First-principles data

amorphous-phase InGaZnO<sub>4</sub>, Zn atom (bonded to 5 O; to 4 O without the defect; 2.62 Å from the defect) at interstitial H (charge -1; as a hydroxyl; nearest metals Ga at 2.6 Å, Zn at 2.6 Å, Zn at 2.8 Å, In at 2.9 Å and In at 3.1 Å) by HSE06 on r2SCAN geometries (remark: such values missed their lab check; a learned potential made the glass; metals trap two of the electrons, and in HSE06 such forms are almost never as stable as charge +1) => ⁶⁷Zn NQCC (C_Q) 16.9 MHz